DFT results

HSE06 on r2SCAN+rVV10 geometries gives polar Pca2₁ orthorhombic HfO2 (clamped to the polar phase's (011) plane at +3% biaxial strain, in its own lowest orientation) (remark: not checked against measurements) a highest occupied energy level vs. that of the ferroelectric Pca2_1 film, aligned on the anions of 0.00 eV and a conduction band minimum relative to that of the polar Pca21 film (aligned at the anions) of 0.00 eV.
HSE06 on r2SCAN+rVV10 geometries gives Ti-doped t-HfO2 (P42/nmc, 6.25% Ti on cation sites) (clamped to the polar phase's (111) plane at +2% biaxial strain, in its own lowest orientation, one quasi-random Hf30Ti2O64 cell) (remark: not checked against measurements; the tetragonal cell is distorted, and is tetragonal only on average) a highest occupied energy level vs. that of the ferroelectric Pca2_1 film, aligned on the anions of -0.06 eV and a conduction band minimum relative to that of the polar Pca21 film (aligned at the anions) of 0.26 eV.
HSE06 on r2SCAN+rVV10 geometries gives magnesium-doped ZrO2, monoclinic P21/c polymorph, 3.12% cation-site substitution, 1.56% of O sites vacant as compensation (clamped to the polar phase's (001) plane at 0% biaxial strain, in its own lowest orientation, one quasi-random Zr31MgO63 cell) (remark: not checked against measurements) a highest occupied energy level vs. that of the ferroelectric Pca2_1 film, aligned on the anions of -0.09 eV and a conduction band minimum relative to that of the polar Pca21 film (aligned at the anions) of -0.07 eV.
HSE06 on r2SCAN+rVV10 geometries gives Y-substituted Pbca Hf0.5Zr0.5O2 (antipolar orthorhombic), Y/(all cations) = 6.25%, compensating O vacancy site fraction = 1.56% (clamped to the polar phase's (001) plane at +1% biaxial strain, in its own lowest orientation, one quasi-random Hf15Zr15Y2O63 cell) (remark: not checked against measurements) a highest occupied energy level vs. that of the ferroelectric Pca2_1 film, aligned on the anions of -0.10 eV and a conduction band minimum relative to that of the polar Pca21 film (aligned at the anions) of 0.08 eV.
HSE06 on r2SCAN+rVV10 geometries gives tetragonal (P42/nmc) Hf0.5Zr0.5O2 with Sc on 6.25% of the cation sites and compensating vacancies on 1.56% of the O sites (clamped to the polar phase's (001) plane at 0% biaxial strain, in its own lowest orientation, one quasi-random Hf15Zr15Sc2O63 cell) (remark: not checked against measurements) a highest occupied energy level vs. that of the ferroelectric Pca2_1 film, aligned on the anions of -0.12 eV and a conduction band minimum relative to that of the polar Pca21 film (aligned at the anions) of 0.44 eV.
HSE06 on r2SCAN+rVV10 geometries gives yttrium-doped ZrO2, monoclinic P21/c polymorph, 6.25% cation-site substitution, 1.56% of O sites vacant as compensation (clamped to the polar phase's (001) plane at 0% biaxial strain, in its own lowest orientation, one quasi-random Zr30Y2O63 cell) (remark: not checked against measurements) a highest occupied energy level vs. that of the ferroelectric Pca2_1 film, aligned on the anions of -0.09 eV and a conduction band minimum relative to that of the polar Pca21 film (aligned at the anions) of 0.25 eV.
HSE06 on r2SCAN+rVV10 geometries gives charge-compensated Al-doped HfO2, space group Pbcn (No. 60), 6.25% cation-site doping, 1.56% of O sites vacant (clamped to the polar phase's (001) plane at -2% biaxial strain, in its own lowest orientation, one quasi-random Hf30Al2O63 cell) (remark: not checked against measurements) a highest occupied energy level vs. that of the ferroelectric Pca2_1 film, aligned on the anions of -0.38 eV and a conduction band minimum relative to that of the polar Pca21 film (aligned at the anions) of -0.30 eV.
HSE06 on r2SCAN+rVV10 geometries predicts that HfO2 (polar orthorhombic Pca2₁) doped with Ca on 3.12% of the cation sublattice and charge-balanced by vacancies on 1.56% of O sites (clamped to the polar phase's (111) plane at +2% biaxial strain, in its own lowest orientation, one quasi-random Hf31CaO63 cell) (remark: not checked against measurements) has a highest occupied energy level vs. that of the ferroelectric Pca2_1 film, aligned on the anions of 0.00 eV and a conduction band minimum relative to that of the polar Pca21 film (aligned at the anions) of 0.00 eV.
HSE06 on r2SCAN+rVV10 geometries predicts that tetragonal (P42/nmc) ZrO2 with Sr on 3.12% of the cation sites and compensating vacancies on 1.56% of the O sites (clamped to the polar phase's (111) plane at -3% biaxial strain, in its own lowest orientation, one quasi-random Zr31SrO63 cell) (remark: not checked against measurements; the tetragonal cell is distorted, and is tetragonal only on average) has a highest occupied energy level vs. that of the ferroelectric Pca2_1 film, aligned on the anions of -0.16 eV and a conduction band minimum relative to that of the polar Pca21 film (aligned at the anions) of 0.28 eV.
HSE06 on r2SCAN+rVV10 geometries gives P42/nmc-phase HfO2 whose cation sites are 3.12% Mg and whose O sites are 1.56% vacant, the vacancies compensating the dopant (clamped to the polar phase's (111) plane at -2% biaxial strain, in its own lowest orientation, one quasi-random Hf31MgO63 cell) (remark: not checked against measurements; the tetragonal cell is distorted, and is tetragonal only on average) a highest occupied energy level vs. that of the ferroelectric Pca2_1 film, aligned on the anions of -0.09 eV and a conduction band minimum relative to that of the polar Pca21 film (aligned at the anions) of 0.54 eV.
HSE06 on r2SCAN+rVV10 geometries predicts that tetragonal (P42/nmc) HfO2 with Ba on 3.12% of the cation sites and compensating vacancies on 1.56% of the O sites (clamped to the polar phase's (111) plane at -1% biaxial strain, in its own lowest orientation, one quasi-random Hf31BaO63 cell) (remark: not checked against measurements; the tetragonal cell is distorted, and is tetragonal only on average) has a highest occupied energy level vs. that of the ferroelectric Pca2_1 film, aligned on the anions of -0.05 eV and a conduction band minimum relative to that of the polar Pca21 film (aligned at the anions) of 0.40 eV.
HSE06 on r2SCAN+rVV10 geometries predicts that Hf0.5Zr0.5O2 (polar orthorhombic Pca2₁) doped with Gd on 6.25% of the cation sublattice and charge-balanced by vacancies on 1.56% of O sites (clamped to the polar phase's (001) plane at +1% biaxial strain, in its own lowest orientation, one quasi-random Hf15Zr15Gd2O63 cell) (remark: not checked against measurements; 4f levels left out) has a highest occupied energy level vs. that of the ferroelectric Pca2_1 film, aligned on the anions of -0.01 eV and a conduction band minimum relative to that of the polar Pca21 film (aligned at the anions) of 0.02 eV.
HSE06 on r2SCAN+rVV10 geometries predicts that polar orthorhombic (Pca21) ZrO2 with Ce on 6.25% of the cation sites (clamped to the polar phase's (001) plane at -3% biaxial strain, in its own lowest orientation, one quasi-random Zr30Ce2O64 cell) (remark: not checked against measurements) has a highest occupied energy level vs. that of the ferroelectric Pca2_1 film, aligned on the anions of -0.10 eV and a conduction band minimum relative to that of the polar Pca21 film (aligned at the anions) of -0.13 eV.
HSE06 on r2SCAN+rVV10 geometries gives P42/nmc-phase ZrO2 whose cation sites are 3.12% Ba and whose O sites are 1.56% vacant, the vacancies compensating the dopant (clamped to the polar phase's (111) plane at 0% biaxial strain, in its own lowest orientation, one quasi-random Zr31BaO63 cell) (remark: not checked against measurements) a highest occupied energy level vs. that of the ferroelectric Pca2_1 film, aligned on the anions of -0.03 eV and a conduction band minimum relative to that of the polar Pca21 film (aligned at the anions) of 0.20 eV.
HSE06 on r2SCAN+rVV10 geometries gives calcium-doped Hf0.5Zr0.5O2, monoclinic P21/c polymorph, 3.12% cation-site substitution, 1.56% of O sites vacant as compensation (clamped to the polar phase's (111) plane at +1% biaxial strain, in its own lowest orientation, one quasi-random Zr16Hf15CaO63 cell) (remark: not checked against measurements) a highest occupied energy level vs. that of the ferroelectric Pca2_1 film, aligned on the anions of -0.13 eV and a conduction band minimum relative to that of the polar Pca21 film (aligned at the anions) of -0.10 eV.
HSE06 on r2SCAN+rVV10 geometries predicts that lanthanum-doped Hf0.5Zr0.5O2, monoclinic P21/c polymorph, 6.25% cation-site substitution, 1.56% of O sites vacant as compensation (clamped to the polar phase's (111) plane at +3% biaxial strain, in its own lowest orientation, one quasi-random Hf15Zr15La2O63 cell) (remark: not checked against measurements) has a highest occupied energy level vs. that of the ferroelectric Pca2_1 film, aligned on the anions of -0.07 eV and a conduction band minimum relative to that of the polar Pca21 film (aligned at the anions) of -0.04 eV.
HSE06 on r2SCAN+rVV10 geometries predicts that monoclinic P21/c HfO2 doped with 6.25% Ce on the cation sites (clamped to the polar phase's (111) plane at 0% biaxial strain, in its own lowest orientation, one quasi-random Hf30Ce2O64 cell) (remark: not checked against measurements; the monoclinic phase is strongly distorted) has a highest occupied energy level vs. that of the ferroelectric Pca2_1 film, aligned on the anions of -0.20 eV and a conduction band minimum relative to that of the polar Pca21 film (aligned at the anions) of -0.05 eV.
HSE06 on r2SCAN+rVV10 geometries gives Al-substituted Pbca ZrO2 (antipolar orthorhombic), Al/(all cations) = 6.25%, compensating O vacancy site fraction = 1.56% (clamped to the polar phase's (001) plane at -1% biaxial strain, in its own lowest orientation, one quasi-random Zr30Al2O63 cell) (remark: not checked against measurements) a highest occupied energy level vs. that of the ferroelectric Pca2_1 film, aligned on the anions of -0.07 eV and a conduction band minimum relative to that of the polar Pca21 film (aligned at the anions) of 0.07 eV.
HSE06 on r2SCAN+rVV10 geometries predicts that polar Pca2₁ orthorhombic ZrO2 (clamped to the polar phase's (001) plane at -2% biaxial strain, in its own lowest orientation) (remark: not checked against measurements) has a highest occupied energy level vs. that of the ferroelectric Pca2_1 film, aligned on the anions of -0.03 eV and a conduction band minimum relative to that of the polar Pca21 film (aligned at the anions) of -0.11 eV.
HSE06 on r2SCAN+rVV10 geometries gives antipolar orthorhombic (Pbca) Hf0.5Zr0.5O2 with Ge on 6.25% of the cation sites (clamped to the polar phase's (111) plane at -1% biaxial strain, in its own lowest orientation, one quasi-random Hf15Zr15Ge2O64 cell) (remark: not checked against measurements) a highest occupied energy level vs. that of the ferroelectric Pca2_1 film, aligned on the anions of 0.11 eV and a conduction band minimum relative to that of the polar Pca21 film (aligned at the anions) of -0.30 eV.
HSE06 on r2SCAN+rVV10 geometries predicts that Ga-substituted Pbca Hf0.5Zr0.5O2 (antipolar orthorhombic), Ga/(all cations) = 6.25%, compensating O vacancy site fraction = 1.56% (clamped to the polar phase's (001) plane at -3% biaxial strain, in its own lowest orientation, one quasi-random Hf15Zr15Ga2O63 cell) (remark: not checked against measurements) has a highest occupied energy level vs. that of the ferroelectric Pca2_1 film, aligned on the anions of -0.09 eV and a conduction band minimum relative to that of the polar Pca21 film (aligned at the anions) of -0.21 eV.
HSE06 on r2SCAN+rVV10 geometries gives monoclinic P21/c ZrO2 doped with 6.25% Ti on the cation sites (clamped to the polar phase's (111) plane at +1% biaxial strain, in its own lowest orientation, one quasi-random Zr30Ti2O64 cell) (remark: not checked against measurements) a highest occupied energy level vs. that of the ferroelectric Pca2_1 film, aligned on the anions of -0.18 eV and a conduction band minimum relative to that of the polar Pca21 film (aligned at the anions) of 0.04 eV.
HSE06 on r2SCAN+rVV10 geometries gives Si-substituted Pca2₁ HfO2, 6.25% of cation sites (clamped to the polar phase's (111) plane at +2% biaxial strain, in its own lowest orientation, one quasi-random Hf30Si2O64 cell) (remark: not checked against measurements; the polar phase is strongly distorted; the best-oriented polar phase is strongly distorted) a highest occupied energy level vs. that of the ferroelectric Pca2_1 film, aligned on the anions of 0.00 eV and a conduction band minimum relative to that of the polar Pca21 film (aligned at the anions) of 0.00 eV.
HSE06 on r2SCAN+rVV10 geometries predicts that P42/nmc-phase Hf0.5Zr0.5O2 whose cation sites are 3.12% Mg and whose O sites are 1.56% vacant, the vacancies compensating the dopant (clamped to the polar phase's (111) plane at -2% biaxial strain, in its own lowest orientation, one quasi-random Zr16Hf15MgO63 cell) (remark: not checked against measurements; the tetragonal cell is distorted, and is tetragonal only on average) has a highest occupied energy level vs. that of the ferroelectric Pca2_1 film, aligned on the anions of -0.10 eV and a conduction band minimum relative to that of the polar Pca21 film (aligned at the anions) of 0.27 eV.
HSE06 on r2SCAN+rVV10 geometries gives Ti-substituted Pca2₁ Hf0.5Zr0.5O2, 6.25% of cation sites (clamped to the polar phase's (001) plane at +2% biaxial strain, in its own lowest orientation, one quasi-random Hf15Zr15Ti2O64 cell) (remark: not checked against measurements) a highest occupied energy level vs. that of the ferroelectric Pca2_1 film, aligned on the anions of -0.01 eV and a conduction band minimum relative to that of the polar Pca21 film (aligned at the anions) of 0.01 eV.
HSE06 on r2SCAN+rVV10 geometries gives monoclinic P21/c ZrO2 doped with 6.25% Si on the cation sites (clamped to the polar phase's (001) plane at -1% biaxial strain, in its own lowest orientation, one quasi-random Zr30Si2O64 cell) (remark: not checked against measurements; the monoclinic phase is strongly distorted) a highest occupied energy level vs. that of the ferroelectric Pca2_1 film, aligned on the anions of -0.14 eV and a conduction band minimum relative to that of the polar Pca21 film (aligned at the anions) of 0.03 eV.
HSE06 on r2SCAN+rVV10 geometries predicts that Ge-doped t-ZrO2 (P42/nmc, 6.25% Ge on cation sites) (clamped to the polar phase's (111) plane at -2% biaxial strain, in its own lowest orientation, one quasi-random Zr30Ge2O64 cell) (remark: not checked against measurements) has a highest occupied energy level vs. that of the ferroelectric Pca2_1 film, aligned on the anions of -0.09 eV and a conduction band minimum relative to that of the polar Pca21 film (aligned at the anions) of 0.27 eV.
HSE06 on r2SCAN+rVV10 geometries predicts that P42/nmc-phase ZrO2 whose cation sites are 6.25% Sc and whose O sites are 1.56% vacant, the vacancies compensating the dopant (clamped to the polar phase's (001) plane at +1% biaxial strain, in its own lowest orientation, one quasi-random Zr30Sc2O63 cell) (remark: not checked against measurements) has a highest occupied energy level vs. that of the ferroelectric Pca2_1 film, aligned on the anions of -0.13 eV and a conduction band minimum relative to that of the polar Pca21 film (aligned at the anions) of 0.37 eV.
HSE06 on r2SCAN+rVV10 geometries predicts that Pbcn-phase Hf0.5Zr0.5O2 (clamped to the polar phase's (001) plane at -1% biaxial strain, in its own lowest orientation, one quasi-random Hf16Zr16O64 cell) (remark: not checked against measurements) has a highest occupied energy level vs. that of the ferroelectric Pca2_1 film, aligned on the anions of -0.43 eV and a conduction band minimum relative to that of the polar Pca21 film (aligned at the anions) of 0.14 eV.
HSE06 on r2SCAN+rVV10 geometries gives monoclinic (P21/c) HfO2 with uncompensated vacancies on 3.12% of the O sites (clamped to the polar phase's (111) plane at -2% biaxial strain, in its own lowest orientation, Hf32O62 cell) (remark: not checked against measurements; the monoclinic phase is strongly distorted) a highest occupied energy level vs. that of the ferroelectric Pca2_1 film, aligned on the anions of 0.43 eV and a conduction band minimum relative to that of the polar Pca21 film (aligned at the anions) of 0.28 eV.
HSE06 on r2SCAN+rVV10 geometries predicts that P42/nmc-phase HfO2 whose cation sites are 3.12% Sr and whose O sites are 1.56% vacant, the vacancies compensating the dopant (clamped to the polar phase's (111) plane at +2% biaxial strain, in its own lowest orientation, one quasi-random Hf31SrO63 cell) (remark: not checked against measurements; the tetragonal cell is distorted, and is tetragonal only on average) has a highest occupied energy level vs. that of the ferroelectric Pca2_1 film, aligned on the anions of 0.03 eV and a conduction band minimum relative to that of the polar Pca21 film (aligned at the anions) of 0.59 eV.
HSE06 on r2SCAN+rVV10 geometries gives monoclinic (P21/c) HfO2 with Sc on 6.25% of the cation sites and compensating vacancies on 1.56% of the O sites (clamped to the polar phase's (001) plane at -3% biaxial strain, in its own lowest orientation, one quasi-random Hf30Sc2O63 cell) (remark: not checked against measurements) a highest occupied energy level vs. that of the ferroelectric Pca2_1 film, aligned on the anions of -0.16 eV and a conduction band minimum relative to that of the polar Pca21 film (aligned at the anions) of 0.09 eV.